Simulation summary

orthorhombic FeSe (Cmme, No. 67), under 1 GPa pressure | rev-vdW-DF2 | longest Fe–X distance (X = first-shell neighbor) 2.580 Å | ΔV/V$_{0}$ -2.730 %
orthorhombic FeW (Cmmm, No. 65), under uniaxial strain of +2% in the [001] direction | GGA-PBEsol | longest Fe–X distance (X = first-shell neighbor) 3.099 Å | average strain perpendicular to the loading direction -0.508 %
Cu2FeSnS4 (Fmm2), -1.5% biaxial strain in the (001) plane | GGA-PBE | longest Fe–X distance (X = first-shell neighbor) 2.281 Å | strain component in the direction normal to (001) 1.901 %
orthorhombic Fe$_{2}$MnPt (Pmm2, No. 25), biaxially strained by +3% in the (100) plane | GGA-PBE | longest Fe–X distance (X = first-shell neighbor) 3.121 Å
Fe3CoB4 (Pm), -2% uniaxial strain along [001] | r²SCAN | longest Fe–X distance (X = first-shell neighbor) 2.198 Å | average strain perpendicular to the loading direction 0.562 %